Calculated properties

With transition-state theory with Eckart tunneling on PW6B95-D3(BJ)//ωB97X-D3(BJ), we obtain for the gas-phase protolysis of the iridium amidinate Ir(Me-amd)(CO)2 by HCl to give IrCl(CO)2 + HMe-amd (HMe-amd: N,N'-dimethylacetamidine, Me-amd: N,N'-dimethylacetamidinate) (remark: the same calculation in ωB97M-V missed its lab check on rates; overstated, as the saddle lies below the reactants; the pair may be trapped as a complex) a log10 of the high-pressure-limit rate constant (cm³ molecule⁻¹ s⁻¹) at 100 °C of -16.1, a log10 of the high-pressure-limit rate constant (cm³ molecule⁻¹ s⁻¹) at 200 °C of -15.0, a log10 of the high-pressure-limit rate constant (cm³ molecule⁻¹ s⁻¹) at 300 °C of -14.8 and a log10 of the high-pressure-limit rate constant (cm³ molecule⁻¹ s⁻¹) at 400 °C of -14.6.